{"formula": "AgO3Ta", "sg": "R-3c, #167", "xc": "GGA-PBEsol", "mean electronic relative permittivity": 6.919, "long-wavelength refractive index (mean over directions)": 2.630, "birefringence (extraordinary less ordinary index)": 0.003}
{"formula": "AlNO4", "sg": "P21, #4", "xc": "GGA-PBEsol", "energy of formation [eV per atom]": -1.08}